When a Ga2InAg3Se6(110) slab (space group I-4) (top layer Se, then Ag3Ga3Se4, from the bulk band edges) is calculated with HSE06, the CBM depth below vacuum is 4.77 eV. When a BaTe2(112) slab (space group I4/mcm) (top layer half a layer of Ba2Te2, then Te, from the bulk band edges) is calculated with HSE06, the CBM depth below vacuum is 2.85 eV.